{"compound": "Au4GaGe", "space_group": "P2/m", "method": "r²SCAN", "unscreened plasma energy of free electrons [eV]": 6.47, "least unscreened plasma energy over polarisations [eV]": 5.88, "lowest plasmon [eV]": 10.30, "plasmonic quality −ε1/ε2 at 633 nm": 0.77, "sunlight absorbed by an opaque piece [%]": 25, "daylight through a 10 nm film [%]": 21}
{"compound": "Ca2MnPt3Si4", "space_group": "P-4m2", "method": "r²SCAN", "magnetic moment [μB per atom]": 0.00}